First-principles data

Compound; Space group; System; Method; Result
MgGa₂S₃Se; P1; lattice fixed to that of CdGa₂S₃Se; r²SCAN; "lowest Γ-point phonon frequency excluding acoustic modes (imaginary reported as negative) 98.41 1/cm; one-third of the trace of the high-frequency dielectric tensor 5.006; isotropically averaged refractive index n(λ → ∞) 2.237"
FeTaF₆; Fm-3m; uniaxial strain ∥ [001]: +2%, transverse dimensions constant; CHGNet 0.3.0 (machine-learned potential); lowest Γ-point phonon frequency excluding acoustic modes (imaginary reported as negative) -66.70 1/cm
Ca₃AlO; Pm-3m; +0.5% [110] uniaxial strain; MACE-MPA-0 (machine-learned potential); lowest Γ-point phonon frequency excluding acoustic modes (imaginary reported as negative) 124.4 1/cm
Mg₃ZnCd; Imm2; pressure: 1.5 GPa; PET-OMat-S (machine-learned potential); lowest Γ-point phonon frequency excluding acoustic modes (imaginary reported as negative) 23.27 1/cm